First-principles data

Crystal, Symmetry, Case, Theory, Remark, Result
an adlayer of CO on Si-terminated hexagonal MoSi2(10-11), -, 1.07 nm² cell, optB88-vdW//rev-vdW-DF2, not checked against measurements; the surface itself rearranges; at best metastable in rev-vdW-DF2, "average binding energy per adsorbate at 13.1 per nm², with negative meaning bound -0.52 eV"
cubic Si, Fd-3m, "Si primary knock-on atom (PKA), bonded to 4 Si, 144-atom cell at 0 K, kicked about 3° off [311], 32° from pointing at a bonded neighbour, on a line that passes 1.2 Å from the Si atom 2.0 Å ahead, one trajectory after a recoil of 11.9 eV", r2SCAN molecular dynamics, -, recoil atom kinetic energy after 38.67 fs 0.94 eV; recoil atom kinetic energy after 55.06 fs 0.59 eV
hexagonal Ti, P63/mmc, "slip by 1/3[-12-10] on the (10-10) plane, under 2% tensile biaxial strain in the plane", r2SCAN, -, "length of the slip vector, b 2.995 Å"
cubic BN, -, "silicon in an interstitial position, neutral, 1e20 defects/cm³", HSE06 (partly with r2SCAN force constants) + T-matrix and Boltzmann transport, "the same calculation in r2SCAN missed its lab check; from a small supercell, whose images affect the defect strongly", phonon thermal conductivity at 200 K 350 W/mK; phonon thermal conductivity at 400 K 225 W/mK; phonon thermal conductivity at 600 K 204 W/mK
amorphous SiCN:H dielectric whose H atomic fraction is 21% (represented by Si46N32C26H28), -, "one CO2 molecule, at one cell's bottleneck, in a ring of 10 Si, 6 C and 4 N atoms, centred 1.66 Å from the nearest atom of the undisturbed glass, closest contact O to H 2.18 Å, at the transition state", r2SCAN+rVV10, "the glass is a bond-switching model; for the intact gas, which may also react with the glass", highest harmonic frequency of the guest (host atoms fixed) 2410 cm⁻¹; 2nd largest harmonic wavenumber of the guest species with the host immobilized 1350 cm⁻¹; rigid-host harmonic frequency ω of guest mode 3 (in descending order of frequency) 620 cm⁻¹; 4th highest harmonic frequency of the guest (host atoms fixed) 610 cm⁻¹; 5th highest harmonic frequency of the guest (host atoms fixed) 260 cm⁻¹; 6th highest harmonic frequency of the guest (host atoms fixed) 140 cm⁻¹
Sr + Lu system (two neutral atoms in free space), -, "lowest electronic state found, head-on collision, by centre-of-mass energy", scalar-relativistic r2SCAN, not checked against measurements, distance of closest approach at 1 eV 2.434 Å; distance of closest approach at 3 eV 2.156 Å; distance of closest approach at 10 eV 1.799 Å; distance of closest approach at 30 eV 1.496 Å; distance of closest approach at 100 eV 1.185 Å; distance of closest approach at 300 eV 0.931 Å
amorphous InGaZnO4 quenched at 270 K/ps, -, "In atom (bonded to 6 O; 2.66 Å from the defect) at interstitial H (charge -1; as H on metal; nearest metals Zn at 1.6 Å, Zn at 2.0 Å, In at 2.7 Å, Ga at 2.8 Å and Zn at 3.1 Å)", LAK on r2SCAN geometries, "such values missed their lab check, which had only other elements; a learned potential made the glass; usually not the lowest form at this charge; includes a lasting rearrangement of the glass", ¹¹⁵In quadrupolar coupling constant C_Q -251 MHz
"dried amorphous SiO2 substrate with exposed, strained silicon sites and 1.4 × 10¹⁴ free OH groups per cm²", -, "C atom (bonded to H, O and C) of intact adsorbed MeCHO, coverage 0.69 per nm²", PBEsol ΔSCF on r2SCAN+rVV10 geometries, "not checked against measurements; one small patch, and a learned potential made the glass; the surface is metastable, as it has a lower form; at best metastable, as a reacted form is lower; less sure, as electrons probably drifted into a level that the hole pulls down", "core-level C 1s binding-energy shift (relative to C bonded to H, O and C in gaseous MeCHO) 0.30 eV"
α-NbO2, I41/a, "Br on O's site, on the 16f site with 3 Nb neighbours at a mean 2.04 Å", HSE06, a lower state may be missing; a further charge may be stable; this method missed its lab check, highest stable charge state 1 e; lowest value of q among the stable charge states 0.00 e
the gas-phase ion-pair formation e⁻ + VOBr3 → VBr3⁺ + O⁻ + e⁻, -, -, r2SCAN-D4//ωB97X-D3(BJ), not checked against measurements, thermodynamic threshold (T = 0 K) 13.18 eV
Sr-site-substituted SrTiO3 in the perovskite structure (6 Ca per 8 f.u.), -, "one quasi-random cell, stress-free, space group P42mc", r2SCAN+rVV10, not checked against measurements, effective coordination number (ECoN) of Sr 10.2; largest deviation of Sr from its ideal lattice site 0.18 Å; mean bond distance around Ti 1.941 Å; shortest Ti–ligand distance 1.841 Å; effective coordination number (ECoN) of Ti 5.7; largest deviation of Ti from its ideal lattice site 0.14 Å
polar orthorhombic (Pca21) ZrO2 with Si on 6.25% of the cation sites, -, "(111) film at -2% biaxial strain, one quasi-random Zr30Si2O64 cell", r2SCAN+rVV10, the polar phase is strongly distorted, average Born effective charge of Si 4.23 e; average Born effective charge of Zr 5.35 e; average Born effective charge of O -2.64 e
PBr⁺ formation from gas-phase PHBr (e⁻ + PHBr → PBr⁺ + H + 2e⁻), -, -, B2GP-PLYP-D3(BJ)//ωB97X-D3(BJ), not checked against measurements, thermodynamic threshold (T = 0 K) 11.90 eV
tetragonal Ta2OsB2, P4/mnc, r2SCAN structure, LAK + Boltzmann transport with a constant mean free path, the same calculation in r2SCAN missed its lab check; the mean Hall coefficient's sign depends on the scattering that is assumed, low-field ordinary Hall constant at 295 K for a field applied along the a direction (positive if hole-like) 4.73 ×10⁻¹⁰ m³/C; low-field ordinary Hall coefficient R_H at 295 K for B ∥ c -6.92 ×10⁻¹⁰ m³/C; direction-averaged ordinary low-field Hall coefficient R_H at 295 K (negative for electrons) 0.849 ×10⁻¹⁰ m³/C
HfAl, Cmcm, interstitial Hf, RPBE, the same calculation in r2SCAN missed its lab check on diffusion in compounds; its lowest form is Hf on Al's site plus Al interstitial; a lower path may exist, "activation energy for migration along [010] 1.86 eV; E_f + E_m for diffusion along [010], stoichiometric crystal at 300 °C 5.57 eV; migration barrier along the b axis relative to the lowest metastable state on the path 1.48 eV"
"amorphous multicomponent oxide with In, Ga and Zn cations in a mole ratio of 10:1:1", -, "O atom (bonded to 3 In; to 3 In and 1 Zn without the defect; 3.00 Å from the defect) at an O vacancy (charge 0; the missing O was bonded to 3 In; nearest metals In at 1.3 Å, In at 1.9 Å, In at 2.5 Å, In at 3.6 Å and In at 3.6 Å)", LAK on r2SCAN geometries, such values missed their lab check; a learned potential made the glass; includes a lasting rearrangement of the glass, nuclear quadrupole coupling constant C_Q of ¹⁷O 4.29 MHz
tetragonal perovskite BaTiO3, -, rhodium dopant on a titanium site, HSE06, the perfect host is probably unstable at 0 K; a charge may not be stable, "zero-phonon energy for electron capture at a centre of charge 0 2.29 eV; structural relaxation energy after a defect of charge 0 captures an electron 0.88 eV; average phonon energy for electron capture in charge state 0 78 meV; HR factor S, lower limit (e⁻ capture, charge state 0) 11.2; classical activation energy for non-radiative electron capture by a centre of charge 0 0.57 eV; vertical emission energy for radiative electron capture by the 0 state 1.42 eV"
"gas-phase dissociation 1,4-C6H4(NH2)2⁺ → C6H7N2 (SMILES [NH]c1ccc(N)cc1) + H⁺", -, "parent molecule: 1,4-diaminobenzene", ωB97M-V//ωB97X-D3(BJ), not checked against measurements, dissociation energy at 0 K 10.52 eV
clean Ru(0001), -, "reaction Ru(dmbd)(CO)3 → C9H9O3Ru* + H* (by C-H scission; Ru(dmbd)(CO)3 = tricarbonyl(2,3-dimethylbutadiene)ruthenium) at a full inhibitor layer of 3-hexyne (bound by hexyne → C6H9* + ½ H2; 3.2 per nm²), 1.57 nm² cell, gas at 10 Pa", transition-state theory on optB88-vdW//r2SCAN+rVV10, "not checked against measurements; a product has no bond to the surface, and might desorb; assumes that the H is carried off; the inhibitors move aside, over an unknown barrier; with estimated vibrations", "log10 of the net rate per site in s⁻¹ at 150 °C, ignoring competing reactions -21.3; log10 of the net rate per site in s⁻¹ at 250 °C, ignoring competing reactions -17.8; log10 of the net rate per site in s⁻¹ at 350 °C, ignoring competing reactions -15.3"
reaction Mo(N(CH3)2)2* → Mo(CH3NCH2)(N(CH3)2)* + H* on Mo(111), -, -, harmonic transition-state theory on r2SCAN+rVV10//rev-vdW-DF2, the same calculation in rev-vdW-DF2 missed its lab check on barriers, "base-10 logarithm of the forward reaction rate constant in s⁻¹ at 200 °C 9.1; base-10 logarithm of the forward reaction rate constant in s⁻¹ at 300 °C 9.8; base-10 logarithm of the forward reaction rate constant in s⁻¹ at 400 °C 10.3; log10(k_rev/s⁻¹) at 300 °C, per site at unit coverages 5.8"
α-quartz GeO2, P3121, "fluorine dopant on an oxygen site, in its lowest form at each charge", HSE06, not checked against measurements, "defect relaxation volume in charge state -1 at E_F = E_VBM 0.6 Å^3; relaxation volume in charge state -1 with the Fermi level at the conduction band minimum -8.3 Å^3; slope of defect formation energy vs. (001) biaxial tensile strain, charge state -1, Fermi level at VBM -31 meV/%; lowest slope of formation energy vs. tensile strain among defect orientations, uniaxial stress along [100], charge -1, Fermi level at the valence band maximum -19 meV/%; strain coefficient of the formation energy (tension positive) for uniaxial loading along [100] with free lateral relaxation, most positive over orientations, charge -1, Fermi level at E_V -5 meV/%"
gas-phase dissociative ionization e⁻ + V(O)Me3 → V(O)Me2 + CH3⁺ + 2 e⁻, -, -, CCSD(T)//ωB97X-D3(BJ), not checked against measurements; some of this molecule's thresholds have a large triples correction, thermodynamic threshold (T = 0 K) 12.43 eV
amorphous MoO3 with 4.1 OH per nm² (a model of molybdenum's native oxide), -, "bis(acetylacetonato)dioxomolybdenum adsorbed, 1.46 nm² cell, gas at 10 Pa", transition-state theory on HSE06-D3(BJ)//r2SCAN+rVV10, not checked against measurements; one patch of a glass that a learned potential made, "log10(equilibrium coverage) of the molecularly adsorbed species at 250 °C, as a fraction of sites and with reactions neglected -0.2"
clean Cu(111), -, "reaction B2H6 → H* + B2H5* (dissociative adsorption), 0.88 nm² cell", RPBE//r2SCAN+rVV10, r2SCAN+rVV10 missed its lab check on barriers, "forward reaction barrier from the adsorbed state 0.58 eV; saddle-point energy relative to the separated reactants 1.07 eV; ΔE‡_rev 0.59 eV; energetic span δE, max(E_j − E_i) with state j after state i 1.07 eV"
amorphous indium-gallium oxide (1:2 In:Ga), -, "O atom (bonded to 4 Ga at 1.89 to 2.29 Å), defect-free, quenched sample 1", r2SCAN, such values missed their lab check; a learned potential made the glass, nuclear quadrupole coupling constant C_Q of ¹⁷O 2.99 MHz; electric field gradient asymmetry parameter 0.60
cubic Sc2O3, Ia-3, arsenic in an interstitial position, r2SCAN with HSE06 band edges, a lower state may be missing; the guest may have taken a host atom's site; the host's gap may be too narrow, charge-state transition level (+/3-) referenced to the VBM 3.96 eV; charge-state transition level (+/3-) under the CBM 1.74 eV
nitrided Si(001)/SiO2 stack, -, "N atom (bonded to 3 Si at 1.75 to 1.78 Å; 3.4 Å from the defect's centre; 2.1 Å into the amorphous SiO2 from the interface) at a Si dangling bond (backed by three Si, a centre of the Pb family) (charge 0; spin moment 1 μB; 1.0 Å into the Si from the interface) in a stack", PBEsol ΔSCF on HSE06 geometries, atoms' shifts narrowly missed their lab check; one small model of the interface, "N 1s chemical shift due to initial-state effects, relative to the same atom in the defect-free system 0.01 eV; final-state component of the N 1s CLS vs. the same atom in the defect-free cell -0.02 eV"
gas-phase diatomic BiO dissociating to Bi + O, -, -, PBE0-D3(BJ)//ωB97X-D3(BJ), not checked against measurements, bond dissociation energy at 0 K 3.47 eV
hydroxylated monoclinic ZrO2(-111) with 4.5 bridging OH nm⁻², -, "reaction O-H* + Ru(tmm)(CO)3 → O-Ru(CO)3(tmm·H)* (Ru(tmm)(CO)3 = tricarbonyl(trimethylenemethane)ruthenium) at a full inhibitor layer of acetylacetone (enol) (bound by Hacac + OH* → C5H7O2* + H2O; 3.0 per nm²), less one molecule per cell,, 1.33 nm² cell, gas at 10 Pa", transition-state theory on ωB97M-V//r2SCAN+rVV10, not checked against measurements; the reference layer relaxed to a lower form; with estimated vibrations, "E_a(from adsorbed state, 250 °C) in the Arrhenius rate law 1.71 eV; log10 of the first-order rate constant for reaction of the adsorbed species, in s⁻¹, at 250 °C -3.2; log k_b (base 10, backward reaction, s⁻¹) at 250 °C 3.5; log10 of the forward rate per site in s⁻¹ at 250 °C, ignoring the reverse reaction -11.2"
5-layer stack of MoS2 in AbA BcB CaC AcA CbC stacking, -, "sites lettered from the bottom, anions in capitals", HSE06 on r2SCAN+rVV10 geometries, not checked against measurements, conduction band minimum at K relative to the top vacuum level -4.368 eV; CBM weight on layer 1 from the bottom 100 %; CBM weight on layer 2 from the bottom 0.00 %; CBM weight on layer 3 from the bottom 0.00 %; CBM weight on layer 4 from the bottom 0.00 %; CBM weight on layer 5 from the bottom 0.00 %
TiI4 on 2×1-reconstructed Si0.5Ge0.5(100) with both atoms of each dimer capped by one H, -, "coverage 0.82 per nm², intact", ωB97M-V//r2SCAN+rVV10, not checked against measurements; one random arrangement of the alloy, adsorption energy E_ads (negative = exothermic) -0.64 eV
"thermal ALD of RuSi on Ru/Si-terminated CsCl-type RuSi(110) from Ru(tmm)(CO)3, then SiH4, then H2", -, "doses: 10 Pa for 2 s then 100 Pa for 10 s then 100 Pa for 10 s, with 5 s purges, tmm: trimethylenemethane", a mean-field microkinetic model on rev-vdW-DF2 (worse than guessing on published processes), "this model missed its lab check; the model has no sink for the precursor's carbon, so any that stays limits growth; no growth of RuSi; that may be false, as this functional puts deposition too far uphill", net Ru atom uptake per ALD cycle at 400 °C 0.062 atoms/nm²; net Si atom uptake per ALD cycle at 400 °C 0.094 atoms/nm²